Simulation summary

Hg<sub>4</sub>STe<sub>3</sub> (Pmm2, #25) by DFT-PBEsol -> shear modulus (Hill average) 13.86 GPa, Young's modulus (Hill average) 37.68 GPa, Poisson's ratio (Hill average) 0.360, longitudinal speed of sound in a polycrystal 2.837 km/s, transverse speed of sound in a polycrystal 1.328 km/s, elastic Debye temperature 140.0 K
ScIn<sub>3</sub>N<sub>4</sub> (Pm-3m, #221) by DFT-PBEsol -> shear modulus (Hill average) 108.7 GPa, Young's modulus (Hill average) 272.9 GPa, elastic constant C11 300.1 GPa, elastic constant C12 128.5 GPa, elastic constant C44 127.4 GPa
W<sub>3</sub>MoFe<sub>8</sub> (P3m1, #156) by SevenNet-0 (machine-learned potential) -> shear modulus (Hill average) 85.45 GPa, Young's modulus (Hill average) 232.9 GPa, elastic constant C11 423.4 GPa, elastic constant C12 231.3 GPa, elastic constant C13 209.4 GPa, elastic constant C33 400.3 GPa
zincblende CdS (F-43m, #216) by DFT-PBE -> shear modulus (Hill average) 17.74 GPa, Young's modulus (Hill average) 47.99 GPa, elastic constant C11 67.62 GPa, elastic constant C12 47.73 GPa, elastic constant C44 26.12 GPa; vs observed: CdS (hexagonal, P63mc): shear modulus 15 GPa (293 K, polycrystal average from single-crystal data), Young's modulus 42 GPa (polycrystal, 293 K)